Computed values

According to PBEsol at r²SCAN's lattice, N on O's site next to N on O's site in rhombohedral LaAlO3 (space group R-3c) (charge +1, C1 symmetry) has a bond length N-N (at the defect) of 1.401 Å.